Calculated properties

Q: What does r2SCAN on HSE06 geometries give for germanium at the silicon position neighboring a vacant oxygen site in low quartz (silicon dioxide) (charge -1, spin 1/2, about C1 symmetry, nucleus: O with 1 Si at 1.57 Å and 1 Ge at 1.87 Å, 1.87 Å from the atom with the most spin) (remark: a lower, rearranged state exists)?
A: The oxygen-17 quadrupole coupling constant (QCC) is -4.84 MHz and the Voronoi atomic spin population ρ is 0.099 electrons.

Q: What does r2SCAN give for an O atom (bonded to 2 In, 1 Ga and 1 Zn; 3.75 Å from the defect) at interstitial H (charge -1; as a hydroxyl; nearest metals Zn at 2.3 Å, Zn at 2.5 Å, In at 2.8 Å, In at 2.8 Å and Zn at 2.9 Å) in amorphous 3:1:2 indium-gallium-zinc oxide (remark: such values missed their lab check; a learned potential made the glass; it may ionize in a larger cell; metals trap two of the electrons, and in HSE06 such forms are almost never as stable as charge +1)?
A: The electric quadrupole coupling constant C_Q of the O-17 nucleus is 2.02 MHz and the quadrupole asymmetry parameter η is 0.41.

Task: estimate the HSE06 on r2SCAN+rVV10 geometries result for layered hexagonal (held flat) GaN with In on 33.3% of the cation sites (clamped to the wurtzite phase's (0001) plane at 0% biaxial strain, one quasi-random Ga32In16N48 cell) (remark: this method missed its lab check).
Answer: computed energy band gap (counting any defect levels) 2.41 eV

Task: estimate the LAK + Landauer transport result for Ni at the Σ7 (321)[-111] symmetric tilt grain boundary in bcc W (substituting for W, 2.66 solute atoms per nm²) (remark: the same calculation in r2SCAN missed its lab check on pure metals' clean boundaries; the solute changed the boundary's structure; may not be converged).
Answer: change in specific resistance relative to the clean grain boundary 0.31 fΩ m², areal resistance 1.68 fΩ m², R̄ 54.9 % and Landauer conductance per unit area 0.3265 ×10¹⁵ S/m²

Task: estimate the PBE0-D3(BJ) result for gaseous GaMe2(acac) (acac: acetylacetonato).
Answer: dipole moment of the molecule, μ 2.93 D, HOMO level -6.69 eV, computed frontier orbital energy gap 5.17 eV, zero-point energy (ZPE) 485.1 kJ/mol, S⦵(298 K) 485 J/(mol K) and harmonic frequency of the strongest IR band 1660 cm⁻¹

Q: What does rev-vdW-DF2 give for atomic H on CH2CHCH2-precovered Mo(110) (1.8 CH2CHCH2/nm²) (1.12 nm² cell) (remark: this method missed its lab check on clean surfaces)?
A: The E_f [reference species: H2(g)] is -0.75 eV and the coverage-induced change in adsorption energy from the clean surface (positive if weaker) is -0.04 eV.

Task: estimate the r2SCAN with semicore states result for an In atom (bonded to 5 O at 2.03 to 2.29 Å) in low-density non-crystalline InGaZnO4 (mass density 5.53 g/cm³) (defect-free, quenched sample 4) (remark: such values missed their lab check, which had only other elements; a learned potential made the glass).
Answer: quadrupole coupling constant C_Q of ¹¹⁵In -231 MHz

Task: estimate the HISS result for a regular Si-O bond near the interface of nitrided SiO2 on Si(001) (0.9 Å into the amorphous SiO2 from interface 1, total charge 0, reaction: among the atoms of Si-O + H2, a step that breaks H-H and forms Si-H and O-H) (remark: one path at one site in one model; not checked against measurements).
Answer: energy difference between final and initial states, E_f − Ei 2.38 eV

Q: What does ωB97M-V//PBE0-D3(BJ) give for the gas-phase reaction SEt → S + Et (remark: not checked against measurements)?
A: The DH_298 (bond dissociation enthalpy) is 306.9 kJ/mol, the Gibbs free energy of reaction at 298 K and 1 bar is 265 kJ/mol, the Gibbs free energy of reaction at 500 K and 1 bar is 237 kJ/mol and the Gibbs free energy of reaction at 700 K and 1 bar is 208 kJ/mol.

Q: What does rev-vdW-DF2//r2SCAN+rVV10 give for the reaction AlMe2(OiPr) → AlMe(OiPr)* + Me* (AlMe2(OiPr) = isopropoxodimethylaluminium) on Cu2O(100) with 5.6 bridging OH per nm² (a model of copper's native oxide) (1.43 nm² cell) (remark: not checked against measurements)?
A: The ΔEr for forming the adsorbed products from the non-interacting reactants, with the surface annealed is -1.31 eV.

Q: What does optB88-vdW//r2SCAN+rVV10 give for the reaction RuCpEt(CO)2 → Ru(C5H5)Et(CO)* + CO* (RuCpEt(CO)2 = dicarbonyl(cyclopentadienyl)(ethyl)ruthenium) on bare C54-TiSi2(001) (1.57 nm² cell) (remark: r2SCAN+rVV10 missed its lab check on barriers; a higher saddle may lie on the way; other bonds change too; the slab has a lower form)?
A: The ΔETS (vs. separated reactants) is -2.33 eV.

Q: What does PBEsol give for antisite disorder in Al3Hf (I4/mmm) (D022 structure, long-range order parameter 0.00, where 1 is ordered and 0 random) (remark: a cell changed shape, which a film might not allow)?
A: The theoretical density is 6.17 g/cm³ and the volume change relative to the perfect crystal with the same number of lattice sites (uncertainty at least 0.5 percentage points) is 3.1 %.

Q: What does detailed balance with unit sticking on optB88-vdW//rev-vdW-DF2 give for adsorbed CH3C(CH3)O on Al-terminated Al3Ti(110) (remark: the same calculation in rev-vdW-DF2 missed its lab check on binding energies)?
A: The base-10 logarithm of the desorption rate constant in s⁻¹ at 200 °C is 4.9, the base-10 logarithm of the desorption rate constant in s⁻¹ at 300 °C is 7.3 and the base-10 logarithm of the desorption rate constant in s⁻¹ at 400 °C is 8.9.

Q: What does HISS give for F_O in amorphous Ga-Zn oxide (Ga:Zn = 1:5) (at an O site originally bonded to Zn at 1.88 Å, Zn at 1.90 Å, Ga at 1.98 Å) (remark: a learned potential made the glass; not checked against measurements; one site in one model)?
A: The ΔE_rxn of O vacancy filling (½F2 reference, charge 0 → +1, EF = EC, negative when favored) is -4.12 eV and the ΔE_rxn of O vacancy filling (½F2 reference, charge +2 → +1, EF = EC, negative when favored) is -5.39 eV.

Task: estimate the PBE0-D3(BJ)//ωB97X-D3(BJ) result for gaseous CF3COMe (name: 1,1,1-trifluoroacetone) (remark: not checked against measurements).
Answer: vertical electron detachment energy of the anion 1.07 eV

Task: estimate the DLPNO-CCSD(T)/CBS//B3LYP-D4 plus ωB97M-V/SMD solvation result for Si–Si bond scission by NH2O⁻ in water for the silicon model cluster Si(OH)3–SiH3 (3 further explicit waters, etchant at 1 mol/L, associative path) (remark: this method missed its lab check).
Answer: Gibbs free energy of the product complex relative to the separated reactants at 25 °C -117.9 kJ/mol